Relaxed structures from a DFT study of these cases:
- a regular As-As bond with added F near the interface of Al2O3 on As-terminated GaAs(001)
- a regular As-As bond near the interface of Al2O3 on As-terminated GaAs(001)

They can include metastable forms and reference structures, such as a clean host or a free molecule. Learned potentials proposed many of the starting structures, and made any amorphous part.

A periodic cell (Al56As56FGa48H4O78, charge +1), relaxed in r2SCAN:
243
Lattice="11.3358 0 0 0 11.3358 0 -0.0883 -0.3394 31.3893" pbc="T T T"
As 10.125 4.027 0.205
As 3.602 3.549 0.277
As 1.162 6.586 0.275
As 7.513 7.345 0.339
As 0.858 0.415 0.384
H 11.291 5.274 0.376
As 10.3 10.04 0.561
As 4.832 10.165 0.755
As 6.537 0.593 0.932
Ga 8.501 5.42 1.557
Ga 11.278 2.488 1.702
Ga 5.343 2.684 1.747
Ga 2.704 5.305 1.696
Ga 0.036 8.087 1.797
Ga 5.876 8.212 1.903
Ga 2.746 11.041 1.899
Ga 8.556 10.944 2.085
As 7.053 3.968 3.009
As 4.229 6.767 3.062
As 1.357 3.886 3.205
As 9.864 6.737 3.184
As 4.121 1.183 3.3
As 9.911 1.192 3.284
As 1.438 9.499 3.251
As 7.139 9.559 3.474
Ga 5.653 5.364 4.504
Ga 8.418 2.609 4.595
Ga 11.284 5.316 4.595
Ga 2.87 8.1 4.628
Ga 0.012 11.004 4.62
Ga 2.747 2.57 4.719
Ga 5.61 11.066 4.676
Ga 8.558 8.098 4.758
As 7.065 1.145 6.028
As 9.863 3.947 6.041
As 4.261 3.981 6.008
As 1.414 6.71 6.009
As 7.043 6.704 6.046
As 4.222 9.584 6.038
As 1.383 1.078 6.074
As 9.961 9.595 6.064
Ga 11.284 2.501 7.449
Ga 5.649 2.555 7.442
Ga 0.041 8.157 7.444
Ga 5.656 8.178 7.443
Ga 8.5 11.028 7.431
Ga 2.836 5.346 7.46
Ga 8.467 5.332 7.486
Ga 2.817 10.999 7.477
As 4.254 1.111 8.837
As 1.405 3.907 8.835
As 9.926 6.76 8.837
As 7.089 9.596 8.831
As 9.901 1.085 8.872
As 7.065 3.918 8.888
As 4.246 6.773 8.865
As 1.421 9.562 8.877
Ga 8.51 8.172 10.248
Ga 5.693 11.045 10.246
Ga 2.826 2.507 10.27
Ga 8.492 2.502 10.293
Ga -0.007 5.328 10.257
Ga 5.666 5.366 10.285
Ga 2.839 8.171 10.309
Ga -0.016 10.973 10.271
As 1.419 1.05 11.643
As 4.284 9.629 11.64
As 7.114 1.078 11.707
As 9.893 3.946 11.681
As 4.243 3.951 11.664
As 1.418 6.712 11.683
As 7.13 6.751 11.68
As 9.892 9.567 11.691
Ga -0.032 2.462 13.008
Ga 5.734 8.235 13.02
Ga 5.709 2.573 13.052
Ga 2.833 5.325 13.148
Ga 11.281 8.094 13.072
Ga 2.875 11.022 13.088
Ga 8.503 5.341 13.187
Ga 8.517 10.981 13.166
As 4.296 1.19 14.424
As 1.398 3.782 14.432
As 4.344 6.853 14.416
As 1.429 9.495 14.376
As 9.948 1.098 14.505
As 7.066 3.918 14.584
As 9.956 6.723 14.625
As 7.063 9.567 14.575
Ga 0.211 11.049 15.804
Ga 11.274 5.048 15.933
Ga 5.584 5.381 15.93
Ga 2.873 8.188 15.856
Ga 5.652 11.124 15.874
Ga 8.488 2.445 16.006
Ga 2.89 2.525 15.958
Ga 8.528 8.193 16.063
As 2.017 6.102 16.941
As 9.898 9.885 17.095
As 3.727 10.172 17.137
As 1.928 0.617 17.31
As 3.858 4.404 17.329
As 10.028 3.603 17.429
As 7.061 0.994 17.471
As 7.085 6.731 17.487
H 6.002 2.09 17.684
F 1.453 3.588 18.333
H 1.662 6.426 18.364
Al 8.681 5.198 18.61
Al 10.007 9.821 19.451
Al 4.175 10.124 19.539
O 9.789 6.026 19.708
Al 6.398 7.413 19.727
Al 1.197 3.073 19.882
O 10.838 8.301 19.956
O 4.92 8.547 19.996
O 5.255 0.21 20.078
O 8.177 4.292 20.149
O 8.379 10.149 20.081
O 2.636 1.945 20.169
O 2.511 10.309 20.178
Al 7.185 0.077 20.32
O 0.08 1.787 20.344
O 2.109 7.488 20.257
O 5.439 3.176 20.407
Al 1.153 9.014 20.419
Al 1.433 0.486 20.509
O 8.175 1.549 20.534
O 5.436 6.182 20.546
O 0.025 10.586 20.459
Al 4.355 1.741 20.552
O 0.434 4.514 20.653
Al 3.862 7.141 20.676
O 7.797 7.758 20.73
Al 7.21 3.027 20.793
O 3.155 5.302 20.763
Al 9.906 4.686 20.944
Al 1.524 5.873 20.924
Al 9.596 7.367 20.913
Al 9.897 1.569 21.241
Al 4.739 4.69 21.166
Al 7.875 9.196 21.861
O 9.685 3.184 22.035
O 7.169 10.868 22.118
O 9.745 5.997 22.175
O 9.594 8.858 22.161
O 1.056 9.057 22.204
O 1.718 0.673 22.309
O 4.348 1.645 22.323
O 3.757 7.631 22.406
Al 10.906 10.077 22.407
O 10.088 0.35 22.482
O 6.981 2.866 22.575
O 1.264 6.392 22.605
O 4.853 4.436 22.881
O 4.088 10.181 22.949
Al 3.357 0.343 23.036
Al 2.098 7.926 23.032
O 6.681 8.46 23.101
Al 4.932 8.74 23.164
O 1.576 3.563 23.338
Al 5.388 2.596 23.42
Al 8.546 3.025 23.393
Al 1.382 1.898 23.619
Al 7.458 0.191 23.755
Al 1.336 5.153 23.872
Al 9.534 5.924 23.903
O 8.588 1.518 24.223
O 11.13 10.271 24.212
O 5.945 0.876 24.359
O 8.5 4.476 24.351
O 8.721 7.373 24.445
Al 10.007 0.383 24.502
O 2.733 1.075 24.524
O -0.068 1.729 24.58
Al 4.597 5.037 24.602
O 2.841 5.778 24.64
O 8.605 10.389 24.562
O 11.07 5.48 24.735
O 2.098 8.56 24.695
Al 6.766 7.632 24.773
O 4.977 8.22 24.878
O 4.966 3.289 24.967
O 6.276 5.902 25.01
Al 9.12 8.874 25.329
Al 0.774 9.544 25.427
Al 7.484 4.849 25.808
Al 3.578 8.904 25.755
Al 5.542 0.307 25.99
O 4.161 10.54 26.008
Al 2.781 0.525 26.213
Al -0.046 1.984 26.328
O 7.571 8.484 26.261
O 10.718 8.722 26.305
Al 2.781 6.027 26.433
O 10.245 0.548 26.53
O 4.158 4.988 26.525
Al 10.807 5.156 26.512
O 1.724 10.464 26.505
O 8.938 5.583 26.617
Al 4.731 3.337 26.727
O 1.662 1.908 26.828
O 6.923 0.007 26.927
O 4.426 1.479 26.855
O 10.613 3.47 26.968
O 6.57 3.803 26.974
O 1.164 5.597 26.967
O 3.213 7.683 26.995
Al 7.7 8.386 27.984
Al 11.101 8.688 28.106
Al 10.298 0.333 28.283
O 3.757 3.131 28.446
Al 8.801 5.632 28.382
O 7.413 6.726 28.53
Al 6.913 0.115 28.637
Al 1.695 2.364 28.567
O 10.538 5.528 28.6
O 9.391 8.595 28.63
Al 4.422 1.382 28.747
Al 6.822 3.547 28.732
O 1.035 7.619 28.682
O 0.131 10.339 28.725
O 11.15 1.784 28.806
Al 2.952 7.714 28.783
Al 10.533 3.539 28.935
O 8.515 3.977 28.932
Al 1.05 5.737 28.864
O 5.12 -0.244 29.032
O 6.235 1.913 29.002
O 8.766 0.028 29.132
O 2.629 0.892 29.074
O 1.039 3.907 29.136
O 2.909 5.891 29.072
O 7.091 9.518 29.227
O 4.826 7.78 29.337
O 5.679 4.841 29.419
O 2.924 9.43 29.402
Al 1.724 10.743 29.525
Al 3.912 4.482 29.622
Al 6.094 6.56 29.764
Al 4.74 9.541 29.756
Al 8.787 9.729 29.944
H 6.823 0.407 30.865

A periodic cell (Al56As56FGa48H4O78, charge -1), relaxed in r2SCAN:
243
Lattice="11.3358 0 0 0 11.3358 0 -0.0883 -0.3394 31.3893" pbc="T T T"
As 9.637 3.498 0.064
As 3.637 3.541 0.289
As 1.124 6.545 0.274
As 7.542 7.316 0.322
As 0.875 0.416 0.393
H 0.063 5.489 0.538
As 10.326 10.038 0.56
As 4.87 10.17 0.758
As 6.578 0.609 0.926
Ga 8.593 5.303 1.41
Ga 11.186 2.542 1.62
Ga 2.721 5.298 1.696
Ga 5.398 2.701 1.754
Ga 0.053 8.093 1.811
Ga 5.92 8.202 1.891
Ga 2.773 11.044 1.89
Ga 8.594 10.966 2.085
As 7.098 3.991 3.005
As 4.262 6.762 3.05
As 9.867 6.701 3.127
As 1.341 3.874 3.158
As 1.469 9.502 3.248
As 4.151 1.189 3.286
As 9.966 1.186 3.292
As 7.173 9.562 3.459
Ga 5.686 5.355 4.491
Ga 8.449 2.6 4.574
Ga 11.307 5.323 4.561
Ga 2.905 8.099 4.615
Ga 0.04 10.998 4.623
Ga 2.749 2.575 4.681
Ga 8.587 8.071 4.718
Ga 5.639 11.067 4.663
As 7.095 1.146 6.018
As 9.897 3.949 6.026
As 4.274 3.978 5.987
As 1.442 6.707 5.994
As 7.07 6.705 6.037
As 4.256 9.585 6.032
As 9.985 9.574 6.045
As 1.418 1.077 6.066
Ga -0.014 2.506 7.435
Ga 5.677 2.56 7.42
Ga 2.869 5.349 7.445
Ga 0.075 8.159 7.428
Ga 5.696 8.182 7.436
Ga 8.533 11.023 7.411
Ga 8.504 5.335 7.468
Ga 2.855 11.005 7.469
As 4.293 1.119 8.831
As 1.447 3.907 8.83
As 9.963 6.766 8.823
As 7.128 9.602 8.829
As 9.935 1.087 8.858
As 7.098 3.923 8.874
As 4.282 6.777 8.858
As 1.453 9.569 8.867
Ga 0.036 5.335 10.232
Ga 8.561 8.184 10.243
Ga 5.733 11.056 10.239
Ga 2.877 2.515 10.27
Ga 8.529 2.511 10.279
Ga 5.714 5.378 10.277
Ga 2.876 8.177 10.296
Ga 0.021 10.982 10.264
As 1.455 1.066 11.638
As 4.315 9.644 11.628
As 7.16 1.087 11.703
As 4.305 3.961 11.672
As 9.931 3.972 11.658
As 1.453 6.712 11.666
As 7.179 6.768 11.679
As 9.936 9.578 11.698
Ga 0.002 2.496 12.984
Ga 5.785 8.27 13.003
Ga 5.779 2.586 13.068
Ga 2.886 5.343 13.132
Ga 0.003 8.094 13.065
Ga 2.904 11.028 13.083
Ga 8.569 5.368 13.186
Ga 8.553 10.996 13.175
As 4.339 1.198 14.407
As 1.454 3.791 14.421
As 4.403 6.869 14.392
As 1.472 9.485 14.376
As 10.047 1.096 14.481
As 7.174 3.931 14.606
As 7.113 9.564 14.582
As 9.987 6.772 14.655
Ga 2.967 8.227 15.846
Ga 0.216 10.967 15.821
Ga 0.083 5.163 15.882
Ga 5.636 5.388 15.901
Ga 5.707 11.148 15.858
Ga 8.558 2.349 15.992
Ga 2.932 2.506 15.956
Ga 8.611 8.28 16.141
As 2.142 6.123 16.945
As 3.778 10.213 17.145
As 9.683 10.198 17.121
As 1.93 0.606 17.265
As 3.945 4.383 17.308
As 10.039 3.785 17.398
As 7.048 1.089 17.469
H 5.974 2.208 17.526
As 7.045 6.8 17.491
H 1.768 6.431 18.365
F 1.75 3.513 18.581
Al 8.562 5.272 18.637
Al 0.272 3.259 19.256
Al 10.013 9.854 19.424
Al 4.138 10.102 19.573
O 9.584 6.12 19.759
Al 6.327 7.405 19.778
O 2.898 1.431 19.995
O 10.779 8.315 19.958
O 4.835 8.483 19.994
O 5.389 0.072 20.116
O 8.128 4.258 20.126
O 2.45 10.148 20.136
O 8.396 10.133 20.102
O -0.029 1.801 20.203
O 2.016 7.381 20.271
Al 7.219 0.027 20.396
Al 1.47 0.505 20.41
O 5.449 3.117 20.412
Al 1.113 8.951 20.421
Al 4.465 1.601 20.548
O 0.173 4.574 20.496
O 5.385 6.125 20.544
O 0.011 10.6 20.48
O 8.166 1.53 20.558
Al 3.784 7.07 20.686
Al 7.192 2.991 20.82
O 3.112 5.248 20.79
O 7.692 7.793 20.818
Al 1.454 5.732 20.901
Al 9.739 4.77 20.995
Al 9.521 7.446 20.956
Al 9.883 1.58 21.25
Al 4.69 4.616 21.154
O 9.629 3.211 22.046
Al 7.822 9.185 21.971
O 9.645 6.049 22.228
O 9.556 8.882 22.211
O 0.993 9 22.205
O 7.196 10.87 22.189
O 1.655 0.709 22.253
O 4.377 1.613 22.332
O 3.695 7.597 22.412
Al 10.902 10.109 22.379
O 10.078 0.384 22.501
O 6.969 2.852 22.603
O 1.186 6.305 22.577
O 4.836 4.413 22.881
O 4.017 10.179 22.919
Al 3.293 0.352 22.965
Al 2.02 7.841 23.007
O 6.596 8.486 23.182
Al 4.829 8.73 23.202
O 1.523 3.558 23.331
Al 5.369 2.582 23.441
Al 8.526 3.028 23.428
Al 1.334 1.893 23.587
Al 7.467 0.211 23.809
Al 1.276 5.129 23.89
Al 9.478 5.941 23.96
O 11.153 10.312 24.192
O 8.595 1.53 24.27
O 5.962 0.907 24.395
O 8.449 4.483 24.378
Al 10.016 0.389 24.518
O 2.688 1.053 24.483
O 8.655 7.385 24.49
O 11.251 1.75 24.598
Al 4.546 5.026 24.595
O 2.791 5.754 24.633
O 8.61 10.398 24.601
O 2.012 8.46 24.671
O 11.024 5.477 24.767
Al 6.651 7.655 24.836
O 4.854 8.221 24.914
O 4.901 3.283 24.974
O 6.221 5.91 25.037
Al 9.053 8.871 25.369
Al 0.733 9.492 25.385
Al 7.441 4.864 25.838
Al 3.435 8.978 25.79
Al 5.557 0.334 26.017
O 4.198 10.564 25.985
Al 2.797 0.506 26.17
Al -0.053 1.983 26.348
O 7.496 8.512 26.295
O 10.679 8.73 26.302
Al 2.744 6.048 26.421
O 1.848 10.314 26.413
O 10.268 0.524 26.537
O 4.111 4.998 26.526
Al 10.783 5.138 26.556
O 8.914 5.591 26.63
Al 4.689 3.349 26.736
O 1.66 1.84 26.832
O 4.413 1.488 26.862
O 6.94 0.039 26.952
O 10.605 3.455 27
O 6.519 3.804 26.979
O 1.142 5.596 26.986
O 3.164 7.694 27.007
Al 7.669 8.399 28.014
Al 11.087 8.684 28.108
Al 10.307 0.324 28.293
O 3.723 3.133 28.448
Al 8.785 5.644 28.398
O 7.389 6.736 28.529
Al 1.685 2.348 28.571
O 10.522 5.524 28.62
O 9.374 8.602 28.632
Al 6.91 0.132 28.664
Al 6.783 3.557 28.745
O 1.013 7.62 28.695
O 0.161 10.335 28.691
Al 4.405 1.38 28.754
O 11.18 1.761 28.803
Al 2.935 7.714 28.789
O 8.453 4.012 28.91
Al 1.033 5.734 28.895
O 5.111 -0.246 29.025
O 6.205 1.919 29.014
O 8.775 0.015 29.132
O 2.627 0.885 29.093
Al 10.526 3.516 29.063
O 2.893 5.899 29.094
O 1.04 3.897 29.159
O 4.818 7.782 29.336
O 7.079 9.532 29.259
O 5.641 4.852 29.416
O 2.919 9.425 29.42
Al 3.882 4.483 29.631
Al 1.721 10.74 29.565
Al 6.08 6.559 29.772
Al 4.741 9.541 29.763
Al 8.781 9.729 29.968
H 6.866 0.431 30.861

A periodic cell (Al56As56FGa48H4O78, charge -1), relaxed in r2SCAN:
243
Lattice="11.3358 0 0 0 11.3358 0 -0.0883 -0.3394 31.3893" pbc="T T T"
As 9.628 3.494 0.055
As 3.64 3.541 0.268
As 1.122 6.543 0.259
As 7.542 7.321 0.312
As 0.872 0.414 0.378
H 0.059 5.486 0.506
As 10.315 10.038 0.547
As 4.858 10.164 0.752
As 6.568 0.601 0.921
Ga 8.582 5.299 1.405
Ga 11.172 2.528 1.614
Ga 2.711 5.286 1.687
Ga 5.386 2.692 1.75
Ga 0.038 8.089 1.798
Ga 5.907 8.193 1.882
Ga 2.758 11.037 1.884
Ga 8.581 10.955 2.08
As 7.082 3.985 3
As 4.247 6.752 3.043
As 1.326 3.863 3.148
As 9.855 6.694 3.118
As 1.45 9.494 3.242
As 4.134 1.181 3.281
As 9.948 1.176 3.289
As 7.156 9.551 3.454
Ga 5.664 5.342 4.492
Ga 8.427 2.588 4.571
Ga 11.288 5.31 4.556
Ga 2.883 8.086 4.61
Ga 0.018 10.986 4.624
Ga 2.727 2.562 4.678
Ga 8.567 8.058 4.715
Ga 5.618 11.054 4.66
As 7.071 1.133 6.018
As 9.872 3.939 6.022
As 4.248 3.965 5.988
As 1.418 6.695 5.991
As 7.047 6.693 6.036
As 4.231 9.572 6.028
As 9.96 9.561 6.046
As 1.393 1.067 6.067
Ga 5.646 2.542 7.424
Ga 11.289 2.492 7.436
Ga 2.837 5.333 7.448
Ga 0.046 8.14 7.432
Ga 5.666 8.166 7.437
Ga 8.504 11.007 7.416
Ga 8.476 5.319 7.471
Ga 2.827 10.989 7.47
As 4.259 1.102 8.837
As 1.406 3.897 8.834
As 9.931 6.749 8.831
As 7.093 9.586 8.833
As 9.903 1.072 8.862
As 7.066 3.907 8.877
As 4.249 6.762 8.86
As 1.423 9.552 8.869
Ga 2.828 2.494 10.269
Ga 8.494 2.493 10.287
Ga -0.004 5.319 10.253
Ga 5.673 5.356 10.281
Ga 2.84 8.159 10.303
Ga 8.52 8.163 10.252
Ga -0.014 10.961 10.27
Ga 5.696 11.036 10.25
As 1.415 1.043 11.648
As 4.275 9.624 11.643
As 7.121 1.069 11.711
As 4.247 3.943 11.666
As 9.89 3.948 11.677
As 1.416 6.705 11.685
As 7.132 6.746 11.686
As 9.896 9.56 11.702
Ga 11.291 2.46 13.005
Ga 5.737 8.241 13.019
Ga 5.713 2.563 13.055
Ga 2.836 5.316 13.148
Ga 11.291 8.082 13.084
Ga 2.861 11.007 13.102
Ga 8.512 5.343 13.202
Ga 8.522 10.981 13.186
As 4.304 1.172 14.431
As 1.399 3.771 14.435
As 4.352 6.845 14.416
As 1.412 9.492 14.409
As 9.973 1.095 14.516
As 7.076 3.905 14.592
As 7.079 9.539 14.586
As 9.957 6.729 14.654
Ga 11.279 5.038 15.933
Ga 5.596 5.374 15.931
Ga 2.877 8.175 15.855
Ga 0.158 10.983 15.868
Ga 5.67 11.104 15.878
Ga 8.493 2.425 16.021
Ga 2.89 2.5 15.959
Ga 8.589 8.238 16.114
As 2.029 6.087 16.942
As 3.728 10.161 17.14
As 9.623 10.167 17.133
As 1.922 0.599 17.317
As 3.873 4.384 17.324
As 10.024 3.607 17.444
As 7.011 1.027 17.504
As 7.092 6.741 17.489
H 5.901 2.103 17.642
F 1.461 3.596 18.339
H 1.679 6.406 18.368
Al 8.674 5.205 18.614
Al 9.998 9.816 19.419
Al 4.164 10.123 19.537
O 9.784 6.028 19.72
Al 6.397 7.41 19.724
Al 1.186 3.073 19.88
O 10.831 8.302 19.951
O 4.914 8.547 20.003
O 5.232 0.209 20.087
O 8.369 10.142 20.112
O 2.626 1.952 20.178
O 8.168 4.301 20.162
O 2.502 10.304 20.186
Al 7.178 0.089 20.291
O 0.071 1.788 20.346
O 2.1 7.488 20.267
O 5.434 3.179 20.415
Al 1.14 9.015 20.422
Al 1.424 0.484 20.5
O 8.175 1.556 20.541
O 0.015 10.583 20.468
Al 4.346 1.745 20.551
O 5.43 6.186 20.551
O 0.429 4.514 20.659
Al 3.858 7.144 20.679
O 7.791 7.753 20.737
Al 7.204 3.029 20.797
O 3.151 5.305 20.77
Al 1.519 5.872 20.932
Al 9.589 7.372 20.921
Al 9.899 4.69 20.951
Al 9.891 1.571 21.244
Al 4.735 4.694 21.17
Al 7.872 9.219 21.839
O 9.682 3.187 22.042
O 7.154 10.888 22.115
O 9.746 5.999 22.188
O 9.586 8.862 22.166
O 1.044 9.052 22.208
O 1.707 0.678 22.309
O 4.34 1.653 22.325
O 3.751 7.636 22.409
Al 10.897 10.083 22.401
O 10.081 0.357 22.487
O 6.975 2.872 22.581
O 1.261 6.389 22.613
O 4.852 4.447 22.886
Al 3.346 0.351 23.033
Al 2.091 7.926 23.034
O 4.076 10.188 22.951
O 6.677 8.476 23.094
Al 4.928 8.75 23.16
O 1.569 3.567 23.346
Al 5.38 2.601 23.425
Al 8.541 3.032 23.398
Al 1.371 1.901 23.626
Al 7.453 0.2 23.75
Al 1.329 5.155 23.889
Al 9.537 5.926 23.919
O 8.582 1.525 24.227
O 11.124 10.275 24.21
O 5.942 0.887 24.362
O 8.496 4.481 24.356
O 8.718 7.382 24.439
Al 10.002 0.39 24.512
O 2.727 1.078 24.521
O 11.26 1.736 24.591
Al 4.592 5.046 24.609
O 8.6 10.398 24.558
O 2.834 5.783 24.651
O 2.091 8.565 24.692
O 11.07 5.483 24.755
Al 6.765 7.641 24.763
O 4.972 8.225 24.871
O 4.937 3.291 24.965
O 6.278 5.91 25.007
Al 9.117 8.882 25.321
Al 0.769 9.55 25.425
Al 3.572 8.912 25.75
Al 7.485 4.86 25.82
Al 5.538 0.315 25.993
O 4.161 10.545 26.002
Al 2.779 0.538 26.215
O 7.565 8.502 26.247
Al -0.06 1.994 26.347
O 10.714 8.728 26.3
Al 2.778 6.028 26.45
O 10.239 0.542 26.525
O 4.167 5.004 26.522
Al 10.807 5.15 26.547
O 1.726 10.472 26.493
O 8.94 5.611 26.608
Al 4.725 3.345 26.73
O 1.661 1.923 26.819
O 6.918 0.012 26.927
O 4.418 1.483 26.85
O 10.595 3.47 26.984
O 6.558 3.803 26.961
O 1.168 5.589 26.983
O 3.211 7.691 26.989
Al 7.688 8.408 27.971
Al 11.095 8.686 28.107
Al 10.298 0.325 28.281
O 3.768 3.147 28.434
Al 8.8 5.669 28.376
O 7.394 6.749 28.497
Al 6.91 0.131 28.641
Al 1.663 2.361 28.566
O 10.536 5.551 28.601
O 9.38 8.596 28.62
Al 4.415 1.396 28.75
Al 6.81 3.565 28.732
O 1.039 7.629 28.675
O 0.134 10.336 28.713
O 11.17 1.769 28.78
Al 2.952 7.725 28.776
O 8.479 4.033 28.893
Al 1.044 5.742 28.895
O 5.115 -0.23 29.029
O 6.228 1.925 28.986
O 8.764 0.014 29.115
O 2.623 0.9 29.06
Al 10.51 3.53 29.055
O 2.912 5.9 29.061
O 1.031 3.906 29.16
O 7.078 9.527 29.221
O 4.82 7.791 29.327
O 5.668 4.862 29.403
O 2.925 9.439 29.397
Al 1.72 10.749 29.535
Al 3.911 4.491 29.62
Al 6.097 6.575 29.753
Al 4.744 9.551 29.756
Al 8.775 9.723 29.951
H 6.856 0.421 30.855

A periodic cell (Al56As56FGa48H4O78, charge +1), relaxed in HSE06:
243
Lattice="11.3358 0 0 0 11.3358 0 -0.0883 -0.3394 31.3893" pbc="T T T"
As 9.624 3.469 0.028
As 3.623 3.51 0.264
As 1.103 6.503 0.253
As 7.565 7.341 0.297
As 0.868 0.404 0.376
H 0.042 5.451 0.529
As 10.341 10.038 0.549
As 4.867 10.165 0.741
As 6.567 0.587 0.913
Ga 8.592 5.299 1.37
Ga 11.174 2.536 1.603
Ga 5.391 2.687 1.738
Ga 2.714 5.278 1.674
Ga 0.044 8.074 1.783
Ga 5.911 8.185 1.865
Ga 2.763 11.029 1.874
Ga 8.585 10.949 2.068
As 7.087 3.986 2.978
As 4.247 6.747 3.027
As 1.328 3.861 3.138
As 9.85 6.689 3.102
As 1.448 9.488 3.228
As 4.136 1.175 3.267
As 9.951 1.175 3.275
As 7.153 9.548 3.439
Ga 8.422 2.586 4.549
Ga 5.662 5.337 4.47
Ga 11.281 5.305 4.538
Ga 2.881 8.08 4.593
Ga 0.012 10.978 4.604
Ga 5.614 11.05 4.641
Ga 2.723 2.554 4.663
Ga 8.561 8.052 4.697
As 7.065 1.132 6.004
As 9.864 3.935 6.01
As 4.241 3.963 5.976
As 1.408 6.693 5.979
As 7.037 6.69 6.024
As 4.225 9.57 6.016
As 9.95 9.559 6.035
As 1.381 1.062 6.055
Ga 5.639 2.539 7.404
Ga 11.273 2.486 7.417
Ga 2.825 5.33 7.429
Ga 0.034 8.136 7.412
Ga 5.656 8.165 7.417
Ga 2.817 10.987 7.444
Ga 8.491 11.005 7.397
Ga 8.465 5.316 7.451
As 4.248 1.098 8.825
As 1.389 3.892 8.824
As 9.912 6.749 8.824
As 7.079 9.586 8.828
As 9.881 1.075 8.86
As 7.051 3.909 8.869
As 4.235 6.763 8.85
As 1.41 9.555 8.853
Ga 2.823 2.497 10.242
Ga 11.303 5.307 10.228
Ga 8.499 8.16 10.237
Ga 5.678 11.033 10.233
Ga 11.301 10.955 10.24
Ga 8.467 2.496 10.279
Ga 5.662 5.362 10.261
Ga 2.825 8.166 10.276
As 1.401 1.043 11.624
As 4.266 9.615 11.649
As 7.081 1.073 11.719
As 4.235 3.949 11.661
As 9.855 3.956 11.686
As 1.391 6.709 11.652
As 7.107 6.749 11.692
As 9.875 9.565 11.694
Ga 11.271 2.447 12.961
Ga 11.248 8.052 13.041
Ga 5.72 8.237 13.036
Ga 5.7 2.593 13.06
Ga 2.823 5.348 13.097
Ga 2.829 10.999 13.057
Ga 8.459 5.341 13.209
Ga 8.491 10.983 13.159
As 1.346 3.832 14.377
As 4.332 6.821 14.446
As 1.405 9.45 14.368
As 9.938 1.113 14.488
As 4.267 1.16 14.452
As 7.071 9.548 14.598
As 7.051 3.898 14.659
As 9.909 6.746 14.654
Ga 0.003 10.861 15.732
Ga 2.98 2.761 15.829
Ga 2.848 8.151 15.846
Ga 11.218 5.059 15.899
Ga 5.74 11.16 15.89
Ga 5.559 5.375 15.996
Ga 8.546 2.452 16.073
Ga 8.568 8.251 16.134
As 2.048 0.561 16.838
As 1.943 6.093 16.965
As 3.792 10.137 17.13
As 9.569 10.207 17.184
As 3.751 4.44 17.431
As 7.047 1.069 17.545
As 10.146 3.6 17.494
As 7.087 6.706 17.52
H 5.943 2.151 17.674
H 1.541 6.417 18.379
F 1.238 0.615 18.584
Al 8.715 5.198 18.613
Al 10.021 9.847 19.476
Al 4.216 10.257 19.552
O 9.737 6.101 19.724
Al 6.377 7.385 19.744
O 10.882 8.325 19.957
O 5.028 8.711 20.001
O 5.296 0.284 20.107
O 8.372 10.129 20.119
O 8.191 4.316 20.155
O 2.539 10.281 20.161
O 2.714 1.975 20.285
O 2.209 7.457 20.262
Al 7.254 0.117 20.363
Al 1.432 0.567 20.448
O 5.469 3.243 20.446
Al 1.165 9.051 20.437
O 5.111 6.247 20.465
O 0.023 10.63 20.512
O 8.237 1.592 20.596
Al 4.426 1.794 20.611
O 0.235 1.965 20.697
O 0.35 4.618 20.657
Al 3.917 7.536 20.728
Al 7.24 3.067 20.846
O 2.84 4.664 20.835
O 7.728 7.739 20.806
Al 1.543 5.885 20.852
Al 9.582 7.413 20.942
Al 1.524 3.25 20.995
Al 9.88 4.753 20.963
Al 4.587 4.69 21.174
Al 9.961 1.66 21.35
Al 7.855 9.213 21.9
O 9.66 3.273 22.102
O 9.592 8.898 22.149
O 9.728 6.055 22.202
O 1.047 9.021 22.204
O 7.202 10.902 22.152
O 1.773 0.605 22.307
O 4.389 1.697 22.373
Al 10.922 10.119 22.413
O 10.112 0.394 22.545
O 3.754 7.712 22.459
O 6.996 2.904 22.617
O 1.322 6.347 22.556
O 1.48 3.432 22.927
O 4.845 4.529 22.882
O 4.16 10.241 22.9
Al 3.405 0.376 23.045
Al 2.066 7.892 23.057
O 6.666 8.509 23.183
Al 4.926 8.807 23.289
Al 5.441 2.597 23.474
Al 8.546 3.062 23.459
Al 1.341 1.781 23.599
Al 7.516 0.219 23.784
Al 1.303 5.042 23.754
Al 9.528 5.929 23.932
O 11.203 10.325 24.211
O 8.627 1.547 24.267
O 6.008 0.929 24.378
O 8.471 4.514 24.391
O 2.738 1.113 24.515
O 8.748 7.394 24.473
Al 10.043 0.404 24.564
O -0.038 1.792 24.636
Al 4.598 5.051 24.619
O 2.759 5.601 24.616
O 8.654 10.406 24.583
O 11.088 5.356 24.68
O 2.06 8.487 24.697
Al 6.731 7.665 24.842
O 4.949 3.315 24.97
O 6.274 5.937 25.044
O 4.92 8.249 24.956
Al 9.114 8.882 25.364
Al 0.776 9.519 25.425
Al 3.477 9.003 25.835
Al 7.486 4.898 25.862
O 4.244 10.596 25.947
Al 5.603 0.364 26.014
Al 2.854 0.54 26.206
O 7.567 8.515 26.279
O 10.726 8.744 26.308
Al -0.021 1.975 26.421
Al 2.736 6.025 26.408
O 1.918 10.337 26.419
O 10.302 0.504 26.52
O 4.151 5.032 26.501
Al 10.816 5.117 26.523
O 8.982 5.616 26.62
Al 4.731 3.38 26.746
O 4.454 1.509 26.849
O 1.709 1.865 26.829
O 6.982 0.054 26.935
O 10.611 3.458 26.988
O 6.549 3.832 26.978
O 1.14 5.604 26.975
O 3.171 7.677 26.985
Al 7.708 8.393 28.004
Al 11.112 8.673 28.127
Al 10.328 0.301 28.289
O 3.766 3.148 28.428
Al 8.826 5.649 28.398
O 7.414 6.729 28.494
Al 6.94 0.127 28.649
Al 1.729 2.352 28.574
O 10.55 5.509 28.645
O 9.401 8.591 28.631
O 11.21 1.758 28.723
Al 6.806 3.569 28.749
O 1.041 7.614 28.695
O 0.192 10.329 28.676
Al 4.448 1.393 28.756
Al 2.96 7.704 28.776
O 8.471 4.024 28.892
Al 1.049 5.732 28.91
O 5.141 -0.245 28.999
O 6.235 1.924 28.997
O 8.799 0.001 29.12
O 2.665 0.885 29.072
Al 10.551 3.527 29.059
O 1.067 3.887 29.146
O 2.912 5.893 29.078
O 7.104 9.529 29.228
O 4.837 7.786 29.308
O 5.661 4.858 29.418
O 2.943 9.424 29.388
Al 3.904 4.485 29.637
Al 1.752 10.741 29.556
Al 6.105 6.57 29.75
Al 4.758 9.543 29.744
Al 8.791 9.717 29.968
H 6.852 0.42 30.847
